First-principles data

compound & space group & system & functional & remark & result \\
\hline
InBP2 & #160 & - & PET-OMAD-S (machine-learned potential) & without LO-TO splitting & highest phonon wavenumber at q = 0 (without LO–TO splitting) 700 cm-1 \\
pyrite iron disulfide & #205 & at 5 gigapascals & GLLB-SC & - & m_e* 0.42 m_e \\